Computed values

| formula | system | theory | remark | result |
|---|---|---|---|---|
| a-Si3N4 with 4.3 F/nm² and 4.3 NH/nm² | reaction N-H* + MoF6 → N-MoF5* + HF, surface cell area 1.16 nm², p = 10 Pa | transition-state theory on r²SCAN+rVV10 | not checked against measurements; its edge-sharing tetrahedra may be unusually reactive; one patch of a glass that a learned potential made; the slab has a lower form; with estimated vibrations | Arrhenius activation energy for product desorption into the gas phase at 250 °C 0.38 eV; lg(A/s⁻¹), desorption of the gaseous product, T = 250 °C 16.1; log10(k_des/s⁻¹) of the gaseous product at 250 °C 12.5 |
| SiOCH, modeled as methylated amorphous SiO2 with 2.8 Si-CH3 and 1.4 OH per nm² | reaction O-H* + Ru(EtCp)(dmpd) → O-Ru(EtCp)* + Hdmpd (Ru(EtCp)(dmpd) = (2,4-dimethylpentadienyl)(ethylcyclopentadienyl)ruthenium), surface cell area 1.45 nm², p = 10 Pa | transition-state theory on HSE06-D3(BJ)//r²SCAN+rVV10 | not checked against measurements; one patch of a glass that a learned potential made; the slab may have a lower form | Arrhenius activation energy for product desorption into the gas phase at 250 °C 1.54 eV; log10(k_des/s⁻¹) of the gaseous product at 250 °C 4.9 |
| wurtzite CoO(0001) with 5.7 bridging OH per nm² (a model of cobalt's native oxide) | reaction OH* + Hacac → acac* + H2O (Hacac = acetylacetone (enol)), 1.40 nm² cell, gas at 10 Pa | transition-state theory on rev-vdW-DF2//r²SCAN+rVV10 | not checked against measurements; this method nearly closes the oxide's gap | Arrhenius activation energy for product desorption into the gas phase at 250 °C 0.46 eV; log10(k_des/s⁻¹) of the gaseous product at 250 °C 11.6 |
| TiN(111) slab with F adatoms filling all the positions that would continue the N sublattice | reaction F* + BuSH → SBu* + HF (BuSH = butanethiol), surface cell area 0.93 nm², p = 10 Pa | transition-state theory on r²SCAN+rVV10 | not checked against measurements | Arrhenius activation energy for product desorption into the gas phase at 250 °C 0.25 eV; lg(A/s⁻¹), desorption of the gaseous product, T = 250 °C 14.7; log10(k_des/s⁻¹) of the gaseous product at 250 °C 12.3 |
| amorphous Al2O3 film surface with an areal OH density of 7.2/nm² | reaction O-H* + RuCp2 → O-Ru(C5H5)* + CpH (RuCp2 = bis(cyclopentadienyl)ruthenium), surface cell area 1.11 nm², p = 10 Pa | transition-state theory on optB88-vdW//r²SCAN+rVV10 | not checked against measurements; one patch of a glass that a learned potential made; the slab has a lower form | Arrhenius activation energy for product desorption into the gas phase at 250 °C 0.85 eV; log10(k_des/s⁻¹) of the gaseous product at 250 °C 10.4 |
| bare Cu(111) | reaction [C6H6N]* + HfCp2Cl2 → Cl* + [C6H6N]Hf(C5H5)2Cl (HfCp2Cl2 = dichlorobis(cyclopentadienyl)hafnium) at a full inhibitor layer of aniline (bound by aniline → C6H6N* + ½ H2; 5.4 per nm²), less one molecule per cell,, 1.48 nm² cell, gas at 10 Pa | transition-state theory on optB88-vdW//r²SCAN+rVV10 | not checked against measurements; a surface atom is drawn up, over an unknown barrier; with estimated vibrations | Arrhenius activation energy for product desorption into the gas phase at 250 °C 1.63 eV; log10(k_des/s⁻¹) of the gaseous product at 250 °C 3.0 |
| amorphous HfO2 with 6.7 OH per nm² | reaction O-H* + HfCpCl3 → O-HfCl3* + CpH (HfCpCl3 = trichloro(cyclopentadienyl)hafnium) at a full inhibitor layer of bis(dimethylamino)dimethylsilane (bound by SiMe2(NMe2)2 + H* → SiC4H12N* + C2H7N; 1.7 per nm²), less one molecule per cell,, 1.19 nm² cell, gas at 10 Pa | transition-state theory on ωB97M-V//r²SCAN+rVV10 | not checked against measurements; includes a rearrangement of the surface; one patch of a glass that a learned potential made; other bonds change too; with estimated vibrations | Arrhenius activation energy for product desorption into the gas phase at 250 °C 0.82 eV; log10(k_des/s⁻¹) of the gaseous product at 250 °C 8.8 |
| hydroxylated (-111) surface of monoclinic ZrO2, with 4.5 bridging OH groups per nm² | reaction O-H* + SiMe2(NMe2)2 → O-SiMe2(NMe2)* + HNMe2 (SiMe2(NMe2)2 = bis(dimethylamino)dimethylsilane), surface cell area 1.33 nm², p = 10 Pa | transition-state theory on HSE06-D3(BJ)//r²SCAN+rVV10 | not checked against measurements | Arrhenius activation energy for product desorption into the gas phase at 250 °C 0.38 eV; log10(k_des/s⁻¹) of the gaseous product at 250 °C 12.6 |
| amorphous WO3 with 4.1 OH per nm² (a model of tungsten's native oxide) | reaction C2H3O2* + H2O → AcOH + OH* at a full inhibitor layer of acetic acid (bound by AcOH + OH* → C2H3O2* + H2O; 3.4 per nm²), 1.46 nm² cell, gas at 10 Pa | transition-state theory on optB88-vdW//r²SCAN+rVV10 | r2SCAN+rVV10 missed its lab check on layers' densities and losses; one patch of a glass that a learned potential made; other bonds change too | Arrhenius activation energy for product desorption into the gas phase at 250 °C 0.47 eV; log10(k_des/s⁻¹) of the gaseous product at 250 °C 11.7 |
| amorphous Ta2O5 film surface with an areal OH density of 4.7/nm² | reaction O-H* + Ru(acac)3 → O-Ru(acac)2* + Hacac (Ru(acac)3 = tris(acetylacetonato)ruthenium), surface cell area 1.27 nm², p = 10 Pa | transition-state theory on HSE06-D3(BJ)//r²SCAN+rVV10 | not checked against measurements; one patch of a glass that a learned potential made; the slab has a lower form | Arrhenius activation energy for product desorption into the gas phase at 250 °C 1.59 eV; log10(k_des/s⁻¹) of the gaseous product at 250 °C 3.0 |
| bare Ru(0001) surface | reaction C6H9* + H2 → hexyne + H* at a full inhibitor layer of 3-hexyne (bound by hexyne → C6H9* + ½ H2; 3.2 per nm²), surface cell area 1.57 nm², p = 10 Pa | transition-state theory on r²SCAN+rVV10 | this method missed its lab check on layers' densities and losses | Arrhenius activation energy for product desorption into the gas phase at 250 °C 2.72 eV; lg(A/s⁻¹), desorption of the gaseous product, T = 250 °C 19.7; log10(k_des/s⁻¹) of the gaseous product at 250 °C -6.5 |
| amorphous TiO2 film surface with an areal OH density of 4.1/nm² | reaction O-H* + MoO2Cl2 → O-MoO2Cl* + HCl at a full inhibitor layer of 3-hexyne (bound by hexyne + H* → C6H11*; 2.7 per nm²), surface cell area 1.46 nm², p = 10 Pa | transition-state theory on rev-vdW-DF2//r²SCAN+rVV10 | not checked against measurements; one patch of a glass that a learned potential made; the separated products may be too high; with estimated vibrations | Arrhenius activation energy for product desorption into the gas phase at 400 °C 0.31 eV; log10(k_des/s⁻¹) of the gaseous product at 400 °C 12.7 |
| Cu2O(100) with 5.6 bridging OH per nm² (a model of copper's native oxide) | reaction C4H12NOSi* + H* → C4H13NOSi at a full inhibitor layer of bis(dimethylamino)dimethylsilane (bound by SiMe2(NMe2)2 + H* → SiC4H12N* + C2H7N; 1.4 per nm²), 1.43 nm² cell | transition-state theory on optB88-vdW//r²SCAN+rVV10 | r2SCAN+rVV10 missed its lab check on layers' densities and losses; its electronic state is in doubt | Arrhenius activation energy for product desorption into the gas phase at 250 °C 1.51 eV; log10(k_des/s⁻¹) of the gaseous product at 250 °C 5.2 |
| a-MoO3 surface (4.1 OH nm⁻²) representing the native oxide of molybdenum | reaction O-H* + Hf(NEtMe)4 → O-Hf(NEtMe)3* + HNEtMe (Hf(NEtMe)4 = tetrakis(ethylmethylamido)hafnium), surface cell area 1.46 nm², p = 10 Pa | transition-state theory on r²SCAN+rVV10 | not checked against measurements; an upper limit; one patch of a glass that a learned potential made | Arrhenius activation energy for product desorption into the gas phase at 250 °C 0.63 eV; lg(A/s⁻¹), desorption of the gaseous product, T = 250 °C 18.4; log10(k_des/s⁻¹) of the gaseous product at 250 °C 12.4 |
| amorphous InGaZnO4 film surface with an areal OH density of 6.9/nm² | reaction O-H* + SiMe3(NMe2) → O-SiMe3* + HNMe2 (SiMe3(NMe2) = (dimethylamino)trimethylsilane), surface cell area 1.16 nm², p = 10 Pa | transition-state theory on optB88-vdW//r²SCAN+rVV10 | not checked against measurements; one patch of a glass that a learned potential made; the slab has a lower form | Arrhenius activation energy for product desorption into the gas phase at 250 °C 0.53 eV; log10(k_des/s⁻¹) of the gaseous product at 250 °C 10.7 |